DFT results

[DFT (r2SCAN)] Sr3Ag2 (P4/mbm): mean Sr Bader volume = 28.3 Å^3, mean Ag Bader volume = 44.3 Å^3
[r²SCAN+U] MnNiFr2F6 (R3m, No. 160): mean Fr Bader volume = 34.4 Å^3, mean Ni Bader volume = 8.9 Å^3, mean Mn Bader volume = 10.3 Å^3, mean F Bader volume = 14.1 Å^3
[DFT (r2SCAN)] BeZnSe2 (Pmn21, No. 31): mean Zn Bader volume = 13.9 Å^3, mean Be Bader volume = 2.5 Å^3, mean Se Bader volume = 31.5 Å^3
[DFT (r2SCAN)] Y15C19 (P4/mnc, No. 128): mean Y Bader volume = 14.4 Å^3, mean C Bader volume = 15.9 Å^3
[DFT (r2SCAN)] In2Au2CuMgY3 (Amm2, No. 38): mean Y Bader volume = 16.3 Å^3, mean Mg Bader volume = 7.6 Å^3, mean Cu Bader volume = 24.2 Å^3, mean Au Bader volume = 33.2 Å^3, mean In Bader volume = 25.8 Å^3
[r²SCAN+U] NpInTlCl6 (P42nm, No. 102): mean Tl Bader volume = 33.6 Å^3, mean In Bader volume = 32.0 Å^3, mean Np Bader volume = 18.6 Å^3, mean Cl Bader volume = 35.4 Å^3
[r²SCAN+rVV10] SnCe2K2Se6 (C2/m, No. 12): mean K Bader volume = 22.4 Å^3, mean Ce Bader volume = 19.8 Å^3, mean Sn Bader volume = 23.5 Å^3, mean Se Bader volume = 39.6 Å^3
[DFT (r2SCAN)] GaTiSc2C (P4/mmm, No. 123): mean Sc Bader volume = 11.2 Å^3, mean Ti Bader volume = 12.5 Å^3, mean Ga Bader volume = 31.9 Å^3, mean C Bader volume = 15.9 Å^3